Calculated properties

* AsGa2In5P6 (P1, #1), neutral In monovacancy (site 2 of 5), 28-atom supercell, elemental reference states: PBEsol ΔEf 4.13 eV
* AlCd3InO6 (R3m, #160), neutral O monovacancy (site 2 of 6), 33-atom supercell, elemental reference states: HSE06 (remark: doubtful: it includes the strain energy of another functional's geometry) ΔEf 2.33 eV
* Au2Pd5V (I4/mmm, #139), neutral Pd antisite on the vanadium site, 32-atom supercell, elemental reference states: PET-OMat-S (machine-learned potential) ΔEf 0.89 eV
* ScHfPt4Si2 (Amm2), neutral Hf vacancy, 32-atom cell, from the pure elements: HSE06 (remark: doubtful: it includes the strain energy of another functional's geometry) ΔEf 3.70 eV
* Na3NbSe4 (I-43m, #217), neutral Na monovacancy, 32-atom supercell, elemental reference states: SevenNet-l3i5+D3(BJ) (machine-learned potential) ΔEf 2.10 eV
* Al2CuNb (P4/mmm, #123), neutral interstitial N atom, 32-atom supercell, elemental reference states: HSE06 (remark: doubtful: it includes the strain energy of another functional's geometry) ΔEf 0.44 eV
* V7Rh (Im-3m), neutral V-on-Rh antisite, 32-atom cell, Rh-rich: HSE06 (remark: doubtful: it includes the strain energy of another functional's geometry) ΔEf 1.85 eV
* SnSi7C2 (Cm), neutral Si vacancy (site 4 of 7), 30-atom cell, from the pure elements: HSE06 (remark: doubtful: it includes the strain energy of another functional's geometry) ΔEf 4.14 eV
* Cr2TaW (Fm-3m, #225), neutral Ta monovacancy, 32-atom supercell, elemental reference states: LDA (remark: doubtful: it includes the strain energy of another functional's geometry) ΔEf 5.18 eV
* AlFe2Zn (P4/mmm, #123), neutral Zn antisite on the Fe site, 32-atom supercell, elemental reference states: PBEsol ΔEf 0.26 eV
* IrRh3 (Pmmm, #47), neutral Rh antisite on the Ir site, Ir-rich limit, 32-atom supercell: optPBE-vdW (remark: doubtful: it includes the strain energy of another functional's geometry) ΔEf 0.01 eV
* GaIn3N6Sc2 (C2/m, #12), neutral Ga antisite on the Sc site, 36-atom supercell, elemental reference states: r2SCAN+rVV10 ΔEf 4.01 eV
* C3N2Ti8 (C2/m, #12), neutral C antisite on the N site, 26-atom supercell, elemental reference states: r2SCAN+rVV10 ΔEf 2.07 eV
* C5Ti4Zr2 (R-3m, #166), neutral Ti self-interstitial, 33-atom supercell, elemental reference states: r2SCAN+SOC (remark: doubtful: it includes the strain energy of another functional's geometry) ΔEf 1.96 eV
* Al2Cu4TiZn (P4/mmm, #123), neutral Al antisite on the Zn site, 32-atom supercell, elemental reference states: HSE06 (remark: doubtful: it includes the strain energy of another functional's geometry) ΔEf -0.25 eV
* Al6CoCu3Ni2 (Cmmm, #65), neutral Ni antisite on the Cu site (next to 8 Al, 3 Cu and 3 Ni), 24-atom supercell, elemental reference states: PET-OMat-S (machine-learned potential) ΔEf -0.86 eV